| formula | case | theory | remark | solution energy (taking up bixbyite In2O3 and giving off monoclinic HfO2) [eV per In] |
|---|---|---|---|---|
| freestanding (001)-oriented Hf₀.₅Zr₀.₅O₂ thin film 6 cation layers thick, cut from the ferroelectric orthorhombic Pca2_1 phase | polarization along c, alternating Hf and Zr planes, 1×2 surface cell, 2 × (OH⁻ on +P, H⁺ on −P), 2 In on Hf sites and 1 O vacancy per 53 Å² cell, dopants in the surface cation layer on the +P side | PBEsol on r²SCAN+rVV10 geometries | not checked against measurements; includes a lasting rearrangement of the host | -0.022 |